Simulation summary

crystal & space group & case & theory & remark & result \\
\hline
pseudobrookite-type Ti$_{3}$O$_{5}$ & - & (001) surface plane, 9.9 Å thick & PBEsol & - & mean nearest-neighbour (NN) spacing 1.887 angstrom; extent of the slab's atomic coordinates along the surface normal 8.641 angstrom; shortest interatomic distance d$_{min}$ 1.767 angstrom \\
Sn2STe & R-3m & (11-20) surface, 8.5 Å film & PBEsol & - & mean nearest-neighbour (NN) spacing 2.719 angstrom; extent of the slab's atomic coordinates along the surface normal 6.514 angstrom; shortest interatomic distance d$_{min}$ 2.635 angstrom \\
TaC & - & (110) film, thickness ~8 Å, Zr replacing the outermost Ta atoms & r2SCAN & - & mean nearest-neighbour (NN) spacing 2.060 angstrom; thickness between the outermost atoms 6.921 angstrom; nearest-neighbour separation between a substitutional atom and the host film 2.110 angstrom \\
ordered SnS$_{0.5}$SeTe$_{0.5}$ & Pm & sheet, 1L & r2SCAN+D3(BJ) & - & mean nearest-neighbour (NN) spacing 2.681 angstrom; thickness between the outermost atoms 3.409 angstrom; a 3.869 angstrom; unit-cell parameter b 6.635 angstrom \\
PbSe & - & (110) film, thickness ~9 Å, Ge replacing the outermost Pb atoms & PBEsol & - & mean nearest-neighbour (NN) spacing 2.733 angstrom; thickness between the outermost atoms 6.167 angstrom; nearest-neighbour separation between a substitutional atom and the host film 2.639 angstrom \\
ReGe$_{2}$ & C2/m & (100) surface plane, 4.0 Å thick & r2SCAN & - & mean nearest-neighbour (NN) spacing 2.496 angstrom; extent of the slab's atomic coordinates along the surface normal 2.083 angstrom; shortest interatomic distance d$_{min}$ 2.494 angstrom \\
ordered Hf$_{0.75}$Ti$_{0.25}$S$_{0.25}$Se$_{1.75}$ & Cm & sheet, 2L & PBE+D3(BJ) & - & mean nearest-neighbour (NN) spacing 2.552 angstrom; thickness between the outermost atoms 9.246 angstrom; average layer spacing d$_{avg}$ 6.027 angstrom \\
ScVTe$_{10}$ & Amm2 & sheet, 2L & PBE+D3(BJ) & - & mean nearest-neighbour (NN) spacing 2.822 angstrom; thickness between the outermost atoms 12.35 angstrom; average layer spacing d$_{avg}$ 7.160 angstrom \\
Cd$_{2}$ZnSSe$_{2}$ & Cm & (010) surface plane, 6.3 Å thick & PBE & - & mean nearest-neighbour (NN) spacing 2.442 angstrom; extent of the slab's atomic coordinates along the surface normal 4.654 angstrom; shortest interatomic distance d$_{min}$ 2.273 angstrom \\
SnO & Pmn2$_{1}$ & sheet, 1L & PBE+D3(BJ) & - & mean nearest-neighbour (NN) spacing 2.148 angstrom; thickness between the outermost atoms 2.667 angstrom; a 3.387 angstrom \\
awaruite (Ni$_{3}$Fe) & - & (111) surface plane, 10.2 Å thick & PBE & - & mean nearest-neighbour (NN) spacing 2.467 angstrom; extent of the slab's atomic coordinates along the surface normal 8.118 angstrom; shortest interatomic distance d$_{min}$ 2.439 angstrom \\
B2 HfCo & - & (110) surface plane, 8.9 Å thick & PBE & - & mean nearest-neighbour (NN) spacing 2.594 angstrom; extent of the slab's atomic coordinates along the surface normal 6.668 angstrom; shortest interatomic distance d$_{min}$ 2.522 angstrom \\
CsCl-type MnRh & - & (110) surface plane, 6.3 Å thick & PBEsol & - & mean nearest-neighbour (NN) spacing 2.542 angstrom; extent of the slab's atomic coordinates along the surface normal 4.372 angstrom; shortest interatomic distance d$_{min}$ 2.484 angstrom \\
Ni$_{3}$Al$_{4}$ & C2/m & (001) surface plane, 9.1 Å thick & PBE & - & mean nearest-neighbour (NN) spacing 2.397 angstrom; extent of the slab's atomic coordinates along the surface normal 7.473 angstrom; shortest interatomic distance d$_{min}$ 2.359 angstrom \\
CaFe2PAs & I4mm & (100) surface, 5.7 Å film & LDA & doubtful & mean nearest-neighbour (NN) spacing 2.319 angstrom; extent of the slab's atomic coordinates along the surface normal 4.063 angstrom; shortest interatomic distance d$_{min}$ 2.080 angstrom \\
γ-Nb$_{4}$N$_{3}$ & I4/mmm & (100) surface plane, 8.7 Å thick & PBEsol & - & mean nearest-neighbour (NN) spacing 2.119 angstrom; extent of the slab's atomic coordinates along the surface normal 6.975 angstrom; shortest interatomic distance d$_{min}$ 2.056 angstrom \\
PdNi$_{2}$ & P-3m1 & (10-10) surface plane, 9.1 Å thick & PBE & - & mean nearest-neighbour (NN) spacing 2.458 angstrom; extent of the slab's atomic coordinates along the surface normal 7.610 angstrom; shortest interatomic distance d$_{min}$ 2.385 angstrom \\
ordered InSe$_{0.5}$S$_{0.5}$ & R3m & sheet, 4L & PBE+D3(BJ) & - & mean nearest-neighbour (NN) spacing 2.598 angstrom; thickness between the outermost atoms 29.78 angstrom; average layer spacing d$_{avg}$ 8.169 angstrom \\
hcp Al & P6$_{3}$/mmc & (0001) surface plane, 4.7 Å thick & PBE & - & mean nearest-neighbour (NN) spacing 2.855 angstrom; extent of the slab's atomic coordinates along the surface normal 2.393 angstrom; shortest interatomic distance d$_{min}$ 2.855 angstrom \\
TiNb$_{2}$CN$_{2}$ & P-3m1 & (10-10) surface plane, 8.1 Å thick & PBE & - & mean nearest-neighbour (NN) spacing 2.043 angstrom; extent of the slab's atomic coordinates along the surface normal 6.698 angstrom; shortest interatomic distance d$_{min}$ 1.911 angstrom \\
α-Ga$_{2}$O$_{3}$ & R-3c & (0001) surface plane, 4.5 Å thick & PBE & - & mean nearest-neighbour (NN) spacing 1.845 angstrom; extent of the slab's atomic coordinates along the surface normal 2.823 angstrom; shortest interatomic distance d$_{min}$ 1.807 angstrom \\
ordered GeS$_{0.5}$Se$_{0.5}$ & Pmc2$_{1}$ & sheet, 3L & rVV10 & - & mean nearest-neighbour (NN) spacing 2.513 angstrom; thickness between the outermost atoms 13.64 angstrom; average layer spacing d$_{avg}$ 5.498 angstrom \\
Hg$_{2}$PBr & R3m & sheet, 1L & PBE+D3(BJ) & - & mean nearest-neighbour (NN) spacing 2.578 angstrom; thickness between the outermost atoms 4.024 angstrom; a 4.338 angstrom \\
ordered Ga$_{0.2}$Al$_{0.8}$P$_{0.8}$As$_{0.2}$ & R3m & (11-20) surface plane, 7.8 Å thick & r2SCAN & - & mean nearest-neighbour (NN) spacing 2.341 angstrom; extent of the slab's atomic coordinates along the surface normal 6.551 angstrom; shortest interatomic distance d$_{min}$ 2.316 angstrom \\